DFT results

crystal	system	method	remark	result
amorphous HfO2 with 6.7×10¹⁴ OH/cm²	trimethylindium adsorbed on a full inhibitor layer of aniline (bound by aniline + OH* → C6H6N* + H2O; 4.2 per nm²), less one molecule per cell,, 1.19 nm² supercell, gas pressure 10 Pa	transition-state theory on optB88-vdW//r2SCAN+rVV10	not checked against measurements; one patch of a glass that a learned potential made; with estimated vibrations	log10 of the equilibrium site occupancy (fraction of sites) by the intact molecule at 250 °C, neglecting reactions -4.7
amorphous SiO2 with 4.1 OH per nm²	reaction O-H* + Ir(acac)3 → O-Ir(acac)2* + Hacac (Ir(acac)3 = tris(acetylacetonato)iridium) at a full inhibitor layer of (dimethylamino)trimethylsilane (bound by SiMe3(NMe2) + H* → SiC3H9* + C2H7N; 2.8 per nm²), less one molecule per cell,, 1.45 nm² cell	HSE06-D3(BJ)//r2SCAN+rVV10	not checked against measurements; from a constrained structure, not a true saddle; one patch of a glass that a learned potential made; the slab has a lower form; the top may be a constrained point on the way into the layer	ΔE_TS (vs. separated reactants) 0.70 eV
a-MoO3 surface (4.1 OH nm⁻²) representing the native oxide of molybdenum	tricarbonyl(trimethylenemethane)ruthenium adsorbed on a full inhibitor layer of ethanol (bound by EtOH + OH* → C2H5O* + H2O; 3.4 per nm²), lateral cell area: 1.46 nm²	r2SCAN+rVV10	not checked against measurements; one patch of a glass that a learned potential made	molecular ΔE_ads (negative for binding) -0.71 eV
clean Cu(111)	reaction [C6H6N]* + SiH(NMe2)3 → NMe2* + [C6H6N]SiH(NMe2)2 (SiH(NMe2)3 = tris(dimethylamino)silane) at a full inhibitor layer of aniline (bound by aniline → C6H6N* + ½ H2; 5.4 per nm²), less one molecule per cell,, 1.48 nm² supercell, gas pressure 10 Pa	transition-state theory on optB88-vdW//r2SCAN+rVV10	not checked against measurements; a lower path may exist; a surface atom is drawn up, over an unknown barrier; an inhibitor lifts off the surface, over an unknown barrier; from a constrained structure, not a true saddle; the final products' energy is unknown; with estimated vibrations	lg(r_net / s⁻¹) per site, competing pathways excluded, T = 150 °C -41.2; lg(r_net / s⁻¹) per site, competing pathways excluded, T = 250 °C -33.8; lg(r_net / s⁻¹) per site, competing pathways excluded, T = 350 °C -28.7
clean Ru(0001)	reaction C2H5S* + H2O → C2H6S + OH* at a full inhibitor layer of diethyl sulfide (bound by Et2S → C2H5S* + C2H5*; 2.5 per nm²), lateral cell area: 1.57 nm²	rev-vdW-DF2//r2SCAN+rVV10	r2SCAN+rVV10 missed its lab check on layers' densities and losses; the reference surface relaxed to a lower form	activation barrier from the adsorbed state 1.05 eV; ΔE_TS (vs. separated reactants) 0.70 eV; E(adsorbed products) − E(separated reactants) 0.63 eV; reaction energy to the fully separated products, referenced to the separated reactants 1.84 eV; desorption energy E_des of the gas-phase product 1.20 eV
bare TaN(100), cubic phase, distorted	reaction MoO2Cl2 → MoO2Cl* + Cl* at a full inhibitor layer of aniline (bound by aniline → C6H6N* + ½ H2; 3.9 per nm²), less one molecule per cell,, 1.54 nm² supercell, gas pressure 10 Pa	transition-state theory on rev-vdW-DF2//r2SCAN+rVV10	not checked against measurements; from a constrained structure, not a true saddle; its electronic state is in doubt; the ideal slab's distortion is peculiar to this cell; with estimated vibrations	Arrhenius activation energy for reaction from the adsorbed state (400 °C) 0.76 eV; common logarithm of the forward reaction rate coefficient (per second, from the adsorbed state) at 400 °C 7.5; log10 of the rate constant of the reverse reaction in s⁻¹ at 400 °C 1.4; log10 of the probability of reaction per gas-surface collision at 400 °C 0.0
clean W(110)	triisobutylaluminium adsorbed on a full inhibitor layer of (dimethylamino)trimethylsilane (bound by SiMe3(NMe2) → SiC5H14N* + ½ H2; 2.0 per nm²), lateral cell area: 1.48 nm²	optB88-vdW//r2SCAN+rVV10	not checked against measurements	molecular ΔE_ads (negative for binding) -1.05 eV
TiN(100) (clean surface)	RuO4 adsorbed on a full inhibitor layer of 1-octanethiol (bound by OctSH → C8H17S* + ½ H2; 5.6 per nm²), less one molecule per cell,, lateral cell area: 1.78 nm²	optB88-vdW//r2SCAN+rVV10	not checked against measurements; the reference layer relaxed to a lower form	molecular ΔE_ads (negative for binding) -5.21 eV
Si0.5Ge0.5(100)-(2×1), with one H on each dimer atom	reaction MoCl5 → MoCl5* (in which the surface's Si-Ge bond parts), 1.22 nm² cell	r2SCAN+rVV10	not checked against measurements; one random arrangement of the alloy; other bonds change too	E(adsorbed products) − E(separated reactants) -0.54 eV
AlN(0001), with NH2 on three in four of the top Al atoms and NH3 on the rest, carrying the product of Mo(PhEt)2 → Mo(PhEt)* + PhEt	reaction Mo(PhEt)* + H2 → MoH(PhEt·H)*, lateral cell area: 1.00 nm²	HSE06-D3(BJ)//r2SCAN+rVV10	not checked against measurements; its electronic state is in doubt; the path runs on past a lower product; the polar slab has an unscreened field; the precursor's own reaction is doubtful; the reference surface relaxed to a lower form	E(adsorbed products) − E(separated reactants) 0.57 eV
clean Mo(110)	reaction MoF6 → MoF4* + F* + F* at a full inhibitor layer of butylphosphonic acid (bound by BuPO3H2 → PC4H10O3* + ½ H2; 5.9 per nm²), less one molecule per cell,, 1.54 nm² supercell, gas pressure 10 Pa	transition-state theory on r2SCAN+rVV10	not checked against measurements; each molecule is taken to wait as the bound ion; from a constrained structure, not a true saddle; its electronic state is in doubt; other bonds change too; the adsorbed precursor is ionized, so this holds only at about one per cell; the final products' energy is unknown; the reference layer relaxed to a lower form; the top may be a constrained point on the way into the layer; with estimated vibrations	lg(r_net / s⁻¹) per site, competing pathways excluded, T = 250 °C -12.6; lg(r_net / s⁻¹) per site, competing pathways excluded, T = 400 °C -7.0; lg(r_net / s⁻¹) per site, competing pathways excluded, T = 550 °C -3.5
amorphous Al2O3 with 7.2×10¹⁴ OH/cm²	reaction O-H* + MoO2(acac)2 → O-MoO2(acac)* + Hacac (MoO2(acac)2 = bis(acetylacetonato)dioxomolybdenum) at a full inhibitor layer of acetic acid (bound by AcOH + OH* → C2H3O2* + H2O; 5.4 per nm²), less one molecule per cell,, lateral cell area: 1.11 nm²	r2SCAN+rVV10	one patch of a glass that a learned potential made; the inhibitors move aside, over an unknown barrier; the reference layer relaxed to a lower form; the slab has a lower form	shorter reacting H-O distance at the transition state 1.05 Å; transition-state H-O distance of the reacting pairs, longer of the two 1.49 Å; shortest reacting Mo–O distance at the TS (of 3) 2.25 Å; d(Mo–O)_TS, longest of 3 reacting pairs 2.88 Å
clean Co(0001)	reaction [C5H7O2]* + CoCp(CO)2 → [C5H7O2]Co(C5H5)(CO)* + CO (CoCp(CO)2 = dicarbonyl(cyclopentadienyl)cobalt) at a full inhibitor layer of acetylacetone (enol) (bound by Hacac → C5H7O2* + ½ H2; 2.7 per nm²), less one molecule per cell,, 1.47 nm² supercell, gas pressure 10 Pa	transition-state theory on rev-vdW-DF2//r2SCAN+rVV10	not checked against measurements; from a constrained structure, not a true saddle; with estimated vibrations	common logarithm of the forward reaction rate coefficient (per second, from the adsorbed state) at 250 °C 1.0
a-Si3N4 slab terminated by NH2 (4.3 nm⁻²) and NH (4.3 nm⁻²)	reaction C8H18O3P* + H* → C8H18 + HO3P* at a full inhibitor layer of octylphosphonic acid (bound by OctPO3H2 + NH2* → PC8H18O3* + NH3; 4.3 per nm²), lateral cell area: 1.16 nm²	optB88-vdW//r2SCAN+rVV10	r2SCAN+rVV10 missed its lab check on layers' densities and losses; its edge-sharing tetrahedra may be unusually reactive; one patch of a glass that a learned potential made; the slab has a lower form	activation energy E_a 2.78 eV
Co native oxide surface model: wurtzite CoO(0001), 5.7 OH/nm², all bridging	reaction O-H* + Ru(EtCp)2 → O-Ru(EtCp)* + EtCpH (Ru(EtCp)2 = bis(ethylcyclopentadienyl)ruthenium) at a full inhibitor layer of butylphosphonic acid (bound by BuPO3H2 → PC4H10O3* + H*; 2.8 per nm²), lateral cell area: 1.40 nm²	optB88-vdW//r2SCAN+rVV10	not checked against measurements; other bonds change too; this method nearly closes the oxide's gap	E(adsorbed products) − E(separated reactants) 1.00 eV